DFT results

r2SCAN predicts that Co2InGe (Fm-3m) has a volume of 13.5 Å3/atom. r2SCAN predicts that the (021) Sc₃Ni₃Ga surface (#63) (non-spin-polarized) has a WF of 3.20 eV.